## cassiterite (SnO2), yttrium substituting for tin, charge 0, spin 1/2, about Cs symmetry, nucleus: Y with 6 O at 2.13 to 2.38 Å, part of the defect, 2.38 Å from the atom with the most spin
HSE06 results
remark: the isotropic part lacks core polarization
principal ⁸⁹Y hyperfine value (smallest in size): 3.98 MHz
principal ⁸⁹Y hyperfine value (middle in size): 4.27 MHz
principal ⁸⁹Y hyperfine value (largest in size): 4.72 MHz